r²SCAN predicts that HfTiCr<sub>4</sub> (space group Pmma, No. 51) (uniaxially strained by -3% along [100]) has a volume of 14 Å³ per atom.
HSE06 predicts that Cd<sub>4</sub>ZnGaN<sub>2</sub> (space group P-6m2, No. 187) (lattice fixed to that of Co<sub>4</sub>ZnGaN<sub>2</sub>) has a density of states within about 0.2 eV of the Fermi level of 0.297 states/eV per atom.
HSE06 gives BiTaO<sub>4</sub> (space group I4<sub>1</sub>/amd, No. 141) an electron effective mass of 0.50 electron masses.
PBEsol gives orthorhombic PbCl<sub>2</sub> a lowest optical phonon at the zone centre (negative if imaginary) of 23.98 cm⁻¹, a mean electronic relative permittivity of 5.195 and a long-wavelength refractive index (mean over directions) of 2.279. When it is measured, the electronic permittivity is 4.5 (square of refractive index) and the refractive index is 2.199 (298 K).
r²SCAN predicts that Bi3SbS3 (space group P21/m) has an electron effective mass of 0.16 electron masses.
PET-OMat-S (machine-learned potential) gives Ta<sub>2</sub>MnPd<sub>9</sub> (space group P4/mmm, No. 123) a shear modulus (Hill average) of 78.33 GPa, a Young's modulus (Hill average) of 204.6 GPa, an elastic constant C11 of 260.8 GPa, an elastic constant C12 of 136.6 GPa, an elastic constant C13 of 136.7 GPa and an elastic constant C33 of 239.0 GPa.
HSE06+D3(BJ) gives VMoSe<sub>4</sub> (space group Cm, No. 8) a calculated band gap of 0.0 eV.
HSE06 predicts that BaNiGe2 (space group R-3m) (remark: doubtful: it includes the strain energy of another functional's geometry) has a formation energy of -0.5 eV per atom.